Computed values

compound; space group; system; theory; result; measured
trigonal MgAl₃GeS₅; P3̄m1; -; DFT (r2SCAN); "crystallographic density Dx 2.60 g/cm3; signed distance to the hull of all other phases (positive above) 40 meV/atom; cohesive energy Ec 4.27 eV atom⁻¹"; -
tetragonal MnAl₂; I4/mmm; spin-restricted; DFT (r2SCAN); "crystallographic density Dx 4.66 g/cm3; cohesive energy Ec 3.53 eV atom⁻¹; N(EF) 2.237 per eV per atom"; -
monoclinic K₂SO₄; C2/m; spin-restricted; DFT-PBE; ΔEf -1.8 eV atom⁻¹; K2SO4 (arcanite, orthorhombic, Pnma): formation enthalpy = -1433 kJ/mol (298 K)
monoclinic (SCl₂)(POCl₃); P2₁/m; -; DFT (r2SCAN); "crystallographic density Dx 1.89 g/cm3; signed distance to the hull of all other phases (positive above) 42 meV/atom; cohesive energy Ec 2.77 eV atom⁻¹"; -